DFT results

* surface species AlH(pentane-2,4-dionato) on aluminum/ruthenium-terminated RuAl(110), acac: acetylacetonate: rev-vdW-DF2 closest Al(ads)–Ru(surf) contact 2.43 Å, shortest Al(adsorbate)–Al(surface) bond length 2.89 Å, closest H(ads)–Ru(surf) contact 1.70 Å, longest carbon-carbon bond length in the adsorbate 1.49 Å, maximum Al-O bond length within the adsorbate 1.84 Å, intramolecular C–O bond length of the adsorbed species 1.30 Å